Computed values

r2SCAN+rVV10 run on Y4TeSe3 in P6_3/mmc, no. 194 finished: bulk modulus B = 81 GPa
r²SCAN run on FeBe12 in I4/mmm, no. 139 finished: elongation of the equilibrium crystal habit = 1.02, degree of flatness of the equilibrium particle shape = 1, surface area fraction of the dominant form on the equilibrium crystal shape = 22 %, Wulff-averaged surface energy = 2.106 J m-2, formation energy of a 5-nanometer particle = 0.125 eV/atom, sphericity of the equilibrium crystal shape = 0.96
r2SCAN+rVV10 run on Ag24PtP7Te32 in P1, no. 1 finished: V/N = 28.7 Å^3/atom
r2SCANh run on Ba16FeGe15Si16 in R3 finished: theoretical E_gap = 0.48 eV
r²SCAN run on CuSi35C36 in P3m1 finished: total magnetic moment per atom = 0.00 Bohr magnetons per atom
r²SCAN run on MgWO4 in Cmmm, no. 65 finished: total magnetic moment per atom = 0.00 Bohr magnetons per atom
a fit to the RPA's screening (on r2SCAN's bands) run on γ-Ca2SiO4 finished: screening wavenumber = 1.41 Å⁻¹
r2SCAN+U run on double perovskite Ca2FeWO6, neutral point defect V_O finished: vacancy-induced Δμ_tot = 0.00 μ_B
r2SCAN+rVV10 run on YCBr in C2/m, no. 12 finished: calculated density = 4.67 g cm⁻³, ΔE vs. competing phases = -9 meV atom⁻¹, E_coh = 5.82 eV/atom, total DOS at the Fermi energy = 0.24 per eV per atom
r2SCAN+rVV10 run on Sc4Al2N in Cmmm finished: total magnetic moment per atom = 0.00 Bohr magnetons per atom
r²SCAN run on Ti3Si in P42/n, (201) surface finished: specific surface energy = 2.15 J m-2
r²SCAN run on Sc4SbS3 in R-3m, no. 166, (01-18) face finished: r2SCAN E_ads(NH3, molecular) = -0.99 eV
r²SCAN run on hexagonal GdInO3, point defect Na_i finished: relaxation volume Ω_rel of an interstitial sodium atom = 11.8 Å^3, change in total magnetic moment of the cell on adding one Na atom = 0.03 μ_B
r²SCAN run on Ba3Pt2Zn2As4 in P-3m1, no. 164 finished: calculated density = 7.38 g cm⁻³, ΔE vs. competing phases = 34 meV atom⁻¹, E_coh = 3.88 eV/atom, total DOS at the Fermi energy = 0.46 per eV per atom
the study of a defect (r2SCAN, against HSE06's band edges) run on BiScO3 in R3c, interstitial O finished: defect formation energy (DFE) with EF at the center of the band gap, under defect-favoring growth conditions = 1.24 eV, formation energy of the interstitial with the Fermi level at midgap, referenced to the pure element = 0.14 eV
r2SCAN+rVV10 run on YPt2Ge in Pnma, no. 62, (101) face finished: work function Φ = 3.28 eV
r²SCAN run on TmPdGa2 in Cmcm, no. 63 finished: calculated density = 9.68 g cm⁻³, ΔE vs. competing phases = -37 meV atom⁻¹, total DOS at the Fermi energy = 0.35 per eV per atom
DD-r2SCANH with spin-orbit coupling run on Ca2HgZn2Se5 in I-4m2 finished: theoretical E_gap = 2.20 eV
r²SCAN run on Ca2InTaO6 in P21/c finished: minimum anti-site pair energy = 1.13 eV
r2SCAN+rVV10 run on CdBe4Te5 in I-4m2, no. 119 (remark: no self-trapped carrier was found) finished: hole self-trapping energy = 0.00 eV
r²SCAN run on ZrAuZn2 in Cmcm, no. 63, (010) face finished: work function Φ = 4.30 eV
r²SCAN run on Dy3Au3P4 in I-43d, no. 220 finished: calculated density = 9.99 g cm⁻³, ΔE vs. competing phases = 244 meV atom⁻¹
RPBE run on SrAl2 in Imma, (011) surface finished: DFT-RPBE adsorption energy E_ads of N = -0.91 eV
r2SCAN+rVV10 run on kesterite-type Cu2CdSnSe4 finished: calculated density = 5.79 g cm⁻³, ΔE vs. competing phases = 13 meV atom⁻¹, E_coh = 3.41 eV/atom, total DOS at the Fermi energy = 0.00 per eV per atom [lab value: Cu2CdSnSe4 (tetragonal, I-42m): density = 5.75 g/cm³ (experimental density)]